Calculated properties

Task: estimate the r²SCAN molecular dynamics result for the recoil ejection of HfCl4 from the surface of initially bare amorphous HfO2, with O replaced by 2 Cl at 7.5 per nm² (outward normal recoil on the HfCl4 moiety as a whole, bridging ligands shared with neighbours included, surface coordination 2 Hf-Cl/1 Cl-Hf, Hf 1.39 Å down from the highest atom, 1.19 nm² surface cell, 0 K, 5.693 eV, one trajectory) (remark: a learned potential made the glass).
Answer: normal component of the HfCl4 kinetic energy after 602.02 fs 0.94 eV and normal component of the HfCl4 kinetic energy after 671.02 fs 0.92 eV